DFT results

- Ta2PtAl (space group P4mm): DFT (r2SCAN) average QTAIM atomic volume of Ta 17.7 Å3, average QTAIM atomic volume of Pt 21.4 Å3, average QTAIM atomic volume of Al 8.4 Å3